First-principles data

* fluorinated anatase TiO2(001), with 4.7 terminal F per nm², surface Ti atom (bonded to F and 4 O; 1.4 Å below the surface's top heavy atom; one of 6 alike): r2SCAN+rVV10 (remark: the real surface's full reconstruction is left out) bond length Ti-F 1.74 Å, shortest bond length Ti-O 1.79 Å, longest bond length Ti-O 2.02 Å